Simulation summary

| compound | symmetry | theory | result |
|---|---|---|---|
| In9Pd2Ca3 | Immm, No. 71 | DFT (r2SCAN) | imaginary part of the interband dielectric function at 3 eV 13; imaginary part of the interband dielectric function at 5 eV 5.6 |
| RuNi2Y3 | P4/mmm, No. 123 | DFT (r2SCAN) | volume-normalized absorption cross section of a small nanosphere in water (400–700 nm) 21 μm²/μm³; volume-normalized absorption cross section of a small nanosphere in water (700–1350 nm) 6.2 μm²/μm³ |